We ran transition-state theory on rev-vdW-DF2//r2SCAN+rVV10 on the etch step (*Ge)2Ge(OH)2 + H2O(g) → (*Ge)Ge(OH)3 + *GeH (H2O breaking the Ge-Ge back bond; once the site has reacted with 1 H2O) on Si0.5Ge0.5(100)-(2×1), with one H on each dimer atom (1.22 nm² cell) (remark: r2SCAN+rVV10 missed its lab check on barriers; one random arrangement of the alloy) and found that its log10 of the rate per vacant site in s⁻¹ for barrier crossing from the gas phase, 1 Torr and 25 °C is -14.1, its log10 of the rate per vacant site in s⁻¹ for barrier crossing from the gas phase, 1 Torr and 250 °C is -7.0, its log10 of the rate per vacant site in s⁻¹ for barrier crossing from the gas phase, 1 Torr and 600 °C is -3.0, its common logarithm of the elementary-step rate constant in s⁻¹ at 25 °C, referenced to the adsorbed state is -10.2, its common logarithm of the elementary-step rate constant in s⁻¹ at 250 °C, referenced to the adsorbed state is -0.3 and its common logarithm of the elementary-step rate constant in s⁻¹ at 600 °C, referenced to the adsorbed state is 5.0.